Simulation summary

formula & space group & functional & remark & magnetization M [Bohr magnetons per atom] \\
\hline
Ta$_4$MoC$_4$ & P4/nmm & r2SCAN & - & 0.00 \\
Eu(SH)Br & P6$_3$mc & r²SCAN+rVV10 & the magnetic order is undecided & 1.75 \\
Zn$_2$InAlS$_5$ & P31m & optB86b-vdW & - & 0.00 \\
Ta$_5$N$_3$ & P321 & r2SCAN & - & 0.00 \\
CaRu$_2$ & Fd$\bar{3}$m & r2SCAN & - & 0.63 \\
Sr$_3$YMoO$_6$ & R$\bar{3}$c & r2SCAN & - & 0.00 \\
Ba3Mn2Cu4As2Te4 & I4/mmm & r²SCAN+rVV10 & - & 0.00 \\
BiZn$_2$RhO$_5$ & Cm & r²SCAN+rVV10 & - & 0.00 \\
MgZrAs2Se6 & P-1 & r²SCAN+rVV10 & - & 0.00 \\
FeGa & Pnma & r2SCAN & the magnetic order is undecided & 1.24 \\
BaTi$_2$PdAs$_4$ & P$\bar{1}$ & r²SCAN+rVV10 & - & 0.00 \\
AgHf$_2$O$_3$(BO$_3$) & Pc & r2SCAN & - & 0.00 \\
YRhGaSb$_3$ & P4/nmm & r²SCAN+rVV10 & the magnetic order is undecided & 0.00 \\
MnPdGe$_2$ & P2$_1$/m & r2SCAN & - & 0.00 \\
IrPtSnSiSb & P2$_1$/c & r²SCAN+rVV10 & - & 0.00 \\
YTi$_3$N$_5$ & Pbam & r2SCAN & - & 0.00 \\
TbTiVN$_4$ & P4/nmm & r2SCAN & 4f moments left out & 0.00 \\
BiNi2AlO6 & P-1 & r²SCAN+U+rVV10 & - & 0.00 \\
ordered CuIn$_{0.75}$Al$_{0.25}$Se$_2$ & P1 & r2SCAN & - & 0.00 \\
rock salt MnO & - & r²SCAN+U & - & 0.00 \\
Sc$_4$B$_3$Bi & P3m1 & r2SCAN & the magnetic order is undecided & 0.07 \\
Mn$_2$AsTe & I4/mmm & r2SCAN & - & 0.00 \\
SrNbWO6 & P21/c & r2SCAN & - & 0.00 \\
ScTh$_3$P$_2$O$_3$N & P2$_1$/m & r2SCAN & - & 0.00 \\
Ba3V4Ag3 & Cmcm & r2SCAN & - & 0.00 \\
ordered Hg$_{0.2}$Cd$_{0.8}$Te & R3m & HSE06+D3 & - & 0.00 \\
NiGa$_2$Nb$_8$Te$_8$ & I222 & r²SCAN+rVV10 & - & 0.00 \\
Ba$_5$CuC$_2$O$_2$ & C2/m & r2SCAN & the magnetic order is undecided & 0.00 \\
Tl3MnO6 & Ibca & r²SCAN+U+rVV10 & the magnetic order is undecided & 0.00 \\
Nb$_2$VS$_4$ & Pmma & r²SCAN+rVV10 & - & 0.00 \\
Mn$_6$Ru$_2$C & I4/mmm & r2SCAN & - & 0.66 \\
VCo8Al7 & Pm-3m & r2SCAN & - & 0.00 \\